First-principles data

Compound & System & Functional & Remark & Isotropic ¹³C hyperfine coupling a [MHz] & Axial ¹³C hyperfine coupling b (A∥ = a + 2b) [MHz] & Net spin on the atom (in its Voronoi cell) [electrons] \\
\hline
4H-silicon carbide & complex of the C vacancy and the Si vacancy, 4H polytype, charge +1, spin 3/2, on the hexagonal site of C and the hexagonal site of Si, about C3v symmetry, nucleus: C with 4 Si at 1.88 to 1.89 Å, 2.91 Å from the atom with the most spin, mean of 3 alike & DD-PBE0 on HSE06 geometries & a state with opposed spins is lower; not HSE06's ground state & 5.17 & 1.64 & 0.044 \\